Computed values

When the Mg-Rh-Pt-Al compound MgRhPtAl in F-43m is calculated with r2SCAN, the number of 4d electrons per rhodium atom in filled states is 8.7, the DOS-weighted average of E − E_F over occupied Rh 4d states is -3.00 eV, the number of 5d electrons per platinum atom in filled states is 9.2, the DOS-weighted average of E − E_F over occupied Pt 5d states is -4.40 eV, the number of 3p electrons per aluminum atom in filled states is 2.4 and the DOS-weighted average of E − E_F over occupied Al 3p states is -4.43 eV. When the La-In-Ga compound La3InGa3 in C2/m is calculated with r2SCAN, the number of 5d electrons per lanthanum atom in filled states is 2.1, the DOS-weighted average of E − E_F over occupied La 5d states is -1.52 eV, the number of 4f electrons per lanthanum atom in filled states is 0.1, the DOS-weighted average of E − E_F over occupied La 4f states is -1.09 eV, the number of 5s electrons per indium atom in filled states is 1.0 and the DOS-weighted average of E − E_F over occupied In 5s states is -5.91 eV. We ran r2SCAN on the Cu-Zn-Ga compound CuZn11Ga17 in Cm and found that its number of 3d electrons per copper atom in filled states is 9.7, its DOS-weighted average of E − E_F over occupied Cu 3d states is -3.75 eV, its number of 3d electrons per zinc atom in filled states is 9.9, its DOS-weighted average of E − E_F over occupied Zn 3d states is -7.96 eV, its number of 4s electrons per gallium atom in filled states is 1.4 and its DOS-weighted average of E − E_F over occupied Ga 4s states is -5.83 eV. When AgAsSeS in Pm is calculated with r2SCAN, the number of 4d electrons per silver atom in filled states is 9.9, the DOS-weighted average of E − E_F over occupied Ag 4d states is -3.50 eV, the number of 4s electrons per arsenic atom in filled states is 1.8, the DOS-weighted average of E − E_F over occupied As 4s states is -11.16 eV, the number of 4p electrons per arsenic atom in filled states is 2.8 and the number of 4p electrons per selenium atom in filled states is 4.3. When In5AgTe4Se4 in P-42m is calculated with r2SCAN+rVV10, the number of 4d electrons per silver atom in filled states is 9.9, the Ag 4d-band center vs. VBM (occupied states) is -3.76 eV, the number of 5s electrons per indium atom in filled states is 1.1, the In 5s-band center vs. VBM (occupied states) is -6.41 eV, the number of 5p electrons per indium atom in filled states is 1.6 and the number of 5s electrons per tellurium atom in filled states is 1.7. When CrGeOS in Amm2 is calculated with r2SCAN+rVV10, the number of 3d electrons per chromium atom in filled states is 4.5, the DOS-weighted average of E − E_F over occupied Cr 3d states is -2.68 eV, the number of 4s electrons per germanium atom in filled states is 1.5, the DOS-weighted average of E − E_F over occupied Ge 4s states is -7.26 eV, the number of 4p electrons per germanium atom in filled states is 1.9 and the DOS-weighted average of E − E_F over occupied Ge 4p states is -3.38 eV. When murdochite-type MnNi6O8 is calculated with r2SCAN+U, the number of 3d electrons per nickel atom in filled states is 8.2, the Ni 3d-band center vs. VBM (occupied states) is -2.50 eV, the number of 3d electrons per manganese atom in filled states is 4.8, the Mn 3d-band center vs. VBM (occupied states) is -3.94 eV, the number of 2p electrons per oxygen atom in filled states is 5.2 and the O 2p-band center vs. VBM (occupied states) is -3.10 eV. When strontium manganese tin oxide (Sr2MnSnO6) in P4/mmm is calculated with r2SCAN+U, the number of 2p electrons per oxygen atom in filled states is 5.2 and the O 2p-band center vs. VBM (occupied states) is -2.20 eV. When Sr2Pd3AgAl4 in P-4m2 is calculated with r2SCAN, the number of 4d electrons per palladium atom in filled states is 9.4, the DOS-weighted average of E − E_F over occupied Pd 4d states is -3.53 eV, the number of 4d electrons per silver atom in filled states is 9.8, the DOS-weighted average of E − E_F over occupied Ag 4d states is -5.74 eV, the number of 3p electrons per aluminum atom in filled states is 2.3 and the DOS-weighted average of E − E_F over occupied Al 3p states is -2.58 eV. We ran r2SCAN+rVV10 on Sn2SeS in P21/m and found that its number of 5s electrons per tin atom in filled states is 1.8, its Sn 5s-band center vs. VBM (occupied states) is -5.96 eV, its number of 5p electrons per tin atom in filled states is 1.8, its number of 4p electrons per selenium atom in filled states is 4.5, its Se 4p-band center vs. VBM (occupied states) is -3.05 eV and its number of 3p electrons per sulfur atom in filled states is 4.6. When the Cr-Rh compound CrRh2 in Cmcm is calculated with r2SCAN, the number of 3d electrons per chromium atom in filled states is 4.9, the DOS-weighted average of E − E_F over occupied Cr 3d states is -2.11 eV, the number of 4d electrons per rhodium atom in filled states is 8.2 and the DOS-weighted average of E − E_F over occupied Rh 4d states is -3.04 eV. When the Y-Sc-Pd compound YSc3Pd4 in P4/mmm is calculated with r2SCAN, the number of 4d electrons per yttrium atom in filled states is 2.1, the DOS-weighted average of E − E_F over occupied Y 4d states is -2.65 eV, the number of 3d electrons per scandium atom in filled states is 1.7, the DOS-weighted average of E − E_F over occupied Sc 3d states is -2.37 eV, the number of 4d electrons per palladium atom in filled states is 9.3 and the DOS-weighted average of E − E_F over occupied Pd 4d states is -3.63 eV. When palladium silver germanide (Pd5AgGe2) in Immm is calculated with r2SCAN, the number of 4p electrons per germanium atom in filled states is 2.6 and the DOS-weighted average of E − E_F over occupied Ge 4p states is -4.39 eV. We ran r2SCAN+rVV10 on K6I5Br in C2/m and found that its number of 3p electrons per potassium atom in filled states is 6.0, its K 3p-band center vs. VBM (occupied states) is -12.22 eV, its number of 5p electrons per iodine atom in filled states is 5.7, its I 5p-band center vs. VBM (occupied states) is -0.56 eV, its number of 4p electrons per bromine atom in filled states is 5.8 and its Br 4p-band center vs. VBM (occupied states) is -1.10 eV. We ran r2SCAN on CoNi6Rh in P4/mmm and found that its number of 3d electrons per cobalt atom in filled states is 7.7, its DOS-weighted average of E − E_F over occupied Co 3d states is -3.05 eV, its number of 3d electrons per nickel atom in filled states is 8.8, its DOS-weighted average of E − E_F over occupied Ni 3d states is -2.43 eV, its number of 4d electrons per rhodium atom in filled states is 8.4 and its DOS-weighted average of E − E_F over occupied Rh 4d states is -3.07 eV. When K2PtC4N4Cl2 in P21/c is calculated with r2SCAN, the number of 3p electrons per potassium atom in filled states is 6.0, the K 3p-band center vs. VBM (occupied states) is -10.92 eV, the number of 5d electrons per platinum atom in filled states is 8.1, the Pt 5d-band center vs. VBM (occupied states) is -4.04 eV, the number of 2p electrons per carbon atom in filled states is 2.6 and the C 2p-band center vs. VBM (occupied states) is -2.87 eV. When Zr3TeI7 in P3m1 is calculated with r2SCAN+rVV10, the number of 4d electrons per zirconium atom in filled states is 2.9, the Zr 4d-band center vs. VBM (occupied states) is -2.51 eV, the number of 5s electrons per tellurium atom in filled states is 1.8, the Te 5s-band center vs. VBM (occupied states) is -10.92 eV, the number of 5p electrons per tellurium atom in filled states is 4.3 and the Te 5p-band center vs. VBM (occupied states) is -2.44 eV. When strontium iridium aluminum silicide (Sr2Ir4AlSi3) in P-4m2 is calculated with r2SCAN, the number of 5d electrons per iridium atom in filled states is 8.3, the DOS-weighted average of E − E_F over occupied Ir 5d states is -3.23 eV, the number of 3p electrons per aluminum atom in filled states is 2.0, the DOS-weighted average of E − E_F over occupied Al 3p states is -4.08 eV, the number of 3p electrons per silicon atom in filled states is 2.9 and the DOS-weighted average of E − E_F over occupied Si 3p states is -4.17 eV. We ran r2SCAN on the Ni-Au-Ga compound NiAu2Ga2 in P21/m and found that its number of 3d electrons per nickel atom in filled states is 8.9, its DOS-weighted average of E − E_F over occupied Ni 3d states is -1.75 eV, its number of 5d electrons per gold atom in filled states is 9.6, its DOS-weighted average of E − E_F over occupied Au 5d states is -5.11 eV, its number of 4s electrons per gallium atom in filled states is 1.3 and its DOS-weighted average of E − E_F over occupied Ga 4s states is -6.58 eV. When the Ca-Ni-Ir-Sn compound Ca2Ni3IrSn4 in P-4m2 is calculated with r2SCAN, the number of 3d electrons per nickel atom in filled states is 9.0, the DOS-weighted average of E − E_F over occupied Ni 3d states is -1.79 eV, the number of 5d electrons per iridium atom in filled states is 8.3, the DOS-weighted average of E − E_F over occupied Ir 5d states is -2.67 eV, the number of 5s electrons per tin atom in filled states is 1.5 and the DOS-weighted average of E − E_F over occupied Sn 5s states is -7.82 eV. We ran r2SCAN on niobium vanadium gallium carbide (Nb2V4Ga3C3) in C2/c and found that its number of 4d electrons per niobium atom in filled states is 4.1, its DOS-weighted average of E − E_F over occupied Nb 4d states is -3.36 eV, its number of 3d electrons per vanadium atom in filled states is 3.9, its DOS-weighted average of E − E_F over occupied V 3d states is -2.64 eV, its number of 4s electrons per gallium atom in filled states is 1.1 and its DOS-weighted average of E − E_F over occupied Ga 4s states is -6.87 eV. We ran r2SCAN+U on CaNiFeO9P2 in Pnma and found that its number of 2p electrons per oxygen atom in filled states is 5.1 and its O 2p-band center vs. VBM (occupied states) is -2.97 eV. We ran r2SCAN on the V-Ga-Al compound VGa2Al in I-4m2 and found that its number of 3d electrons per vanadium atom in filled states is 4.2, its DOS-weighted average of E − E_F over occupied V 3d states is -1.68 eV, its number of 4s electrons per gallium atom in filled states is 1.0, its DOS-weighted average of E − E_F over occupied Ga 4s states is -6.89 eV, its number of 4p electrons per gallium atom in filled states is 2.2 and its DOS-weighted average of E − E_F over occupied Ga 4p states is -4.39 eV. We ran r2SCAN+rVV10 on C2H6O6P2Pu in P21/c and found that its number of 2p electrons per carbon atom in filled states is 3.6, its C 2p-band center vs. VBM (occupied states) is -4.41 eV, its number of 3p electrons per phosphorus atom in filled states is 1.1, its P 3p-band center vs. VBM (occupied states) is -5.47 eV, its number of 2p electrons per oxygen atom in filled states is 4.9 and its O 2p-band center vs. VBM (occupied states) is -3.27 eV. We ran r2SCAN on Ba2MgZn3Sn4 in P-4m2 and found that its number of 5p electrons per barium atom in filled states is 6.0, its DOS-weighted average of E − E_F over occupied Ba 5p states is -13.95 eV, its number of 3d electrons per zinc atom in filled states is 10, its DOS-weighted average of E − E_F over occupied Zn 3d states is -7.63 eV, its number of 5s electrons per tin atom in filled states is 1.7 and its DOS-weighted average of E − E_F over occupied Sn 5s states is -7.34 eV. We ran r2SCAN+U on Tl2Mn(SeO4)2·6H2O in P21/c and found that its number of 6s electrons per thallium atom in filled states is 2.0, its Tl 6s-band center vs. VBM (occupied states) is -3.50 eV, its number of 6p electrons per thallium atom in filled states is 0.4, its Tl 6p-band center vs. VBM (occupied states) is -3.60 eV, its number of 3d electrons per manganese atom in filled states is 5.2 and its Mn 3d-band center vs. VBM (occupied states) is -1.91 eV. When In2Cu2Te3S in C2 is calculated with r2SCAN+rVV10, the number of 3d electrons per copper atom in filled states is 9.8, the Cu 3d-band center vs. VBM (occupied states) is -2.17 eV, the number of 5s electrons per indium atom in filled states is 1.1, the In 5s-band center vs. VBM (occupied states) is -6.51 eV, the number of 5p electrons per indium atom in filled states is 1.7 and the number of 5s electrons per tellurium atom in filled states is 1.7. We ran r2SCAN+rVV10 on barium tin iodide (Ba4SnI4) in C2/m and found that its number of 5p electrons per iodine atom in filled states is 5.7 and its I 5p-band center vs. VBM (occupied states) is -4.38 eV. We ran r2SCAN+U on CaCr2(P2O7)2 in P1 and found that its number of 3d electrons per chromium atom in filled states is 4.0, its Cr 3d-band center vs. VBM (occupied states) is -2.38 eV, its number of 3p electrons per phosphorus atom in filled states is 1.1, its P 3p-band center vs. VBM (occupied states) is -6.06 eV, its number of 2p electrons per oxygen atom in filled states is 5.0 and its O 2p-band center vs. VBM (occupied states) is -3.64 eV. We ran r2SCAN+rVV10 on Sn3GeSe4 in Pmn21 and found that its number of 5s electrons per tin atom in filled states is 1.9, its Sn 5s-band center vs. VBM (occupied states) is -6.25 eV, its number of 5p electrons per tin atom in filled states is 1.8, its number of 4s electrons per germanium atom in filled states is 1.9, its Ge 4s-band center vs. VBM (occupied states) is -7.50 eV and its number of 4p electrons per germanium atom in filled states is 2.0. We ran r2SCAN on lithium mercury arsenide (Li4HgAs2) in R-3m and found that its number of 5d electrons per mercury atom in filled states is 9.9, its Hg 5d-band center vs. VBM (occupied states) is -7.43 eV, its number of 4s electrons per arsenic atom in filled states is 1.7, its As 4s-band center vs. VBM (occupied states) is -10.25 eV, its number of 4p electrons per arsenic atom in filled states is 4.7 and its As 4p-band center vs. VBM (occupied states) is -1.81 eV. When magnesium indium titanium chloride (MgInTiCl6) in Cc is calculated with r2SCAN+U+rVV10, the number of 5s electrons per indium atom in filled states is 1.9, the In 5s-band center vs. VBM (occupied states) is -2.01 eV, the number of 5p electrons per indium atom in filled states is 0.7, the number of 3d electrons per titanium atom in filled states is 2.4, the Ti 3d-band center vs. VBM (occupied states) is -2.53 eV and the number of 3p electrons per chlorine atom in filled states is 5.6.